Computed values

- BiSrBa in Imm2, (010) facet, t$_{film}$ = 10.4 Å: GGA-PBEsol calculated electronic band gap 0.00 eV